| formula | symmetry | case | method | remark | residual resistivity in the dilute limit (averaged over directions) [μΩ cm per at.%] |
|---|---|---|---|---|---|
| Al3Ti | I4/mmm | interstitial N next to a vacancy of Al, vacancy on the 2b Al site, D022 structure | PBEsol + defect scattering theory | not checked against measurements | 15.9 |